Simulation summary

formula  system  functional  remark  result
polar orthorhombic (Pca21) Hf0.5Zr0.5O2 with Y on 12.5% of the cation sites and F on 6.25% of the anion sites  stress-free, one quasi-random Hf14Zr14Y4O60F4 cell, lowest unconstrained path found for polarization reversal in 32 formula units  HSE06 on r2SCAN+rVV10 geometries  not checked against measurements  transition-state energy for polarization switching, relative to the initial polar state 40.9 meV per formula unit
a-Ga-Zn-O (cation ratio Ga:Zn = 2:1)  Ga atom (with a share of the trapped electrons; neighbours O at 1.86, 1.94 and 1.95 Å; nearest metal Ga at 2.53 Å; 1.42 Å from the defect) at an O vacancy with one H 2.6 Å away (charge -1; as H on metal; the missing O was bonded to 3 Ga; the metals nearest to the vacant site are Ga at 1.4 Å, Ga at 1.6 Å, Ga at 2.2 Å, Ga at 3.4 Å and Zn at 3.4 Å)  HSE06 on r2SCAN geometries  such values missed their lab check; a learned potential made the glass; metals trap two of the electrons  ⁷¹Ga quadrupole coupling C_Q (eQV_zz/h) -25.0 MHz; quadrupolar asymmetry parameter ηQ 0.59